| Compound | Space group | Case | Functional | Remark | Binding energy (of the most stable configuration found, positive if they attract) [eV] |
|---|---|---|---|---|---|
| Mo | Im-3m | substitutional Ru-Cl pair (both on Mo sites), supercell size: 108 sites | r2SCAN meta-GGA | this method missed its lab check on indium's pairs in Cu and Ag | 0.377 |